Calculated properties

Within r²SCAN+rVV10, a neutral native La interstitial in tetragonal Ba₃LaAg₄ in P4/mmm, #123 (32-atom cell) is found to have a density of states N(E) averaged over approximately E_F ± 0.4 eV of 0.792 states/eV per atom.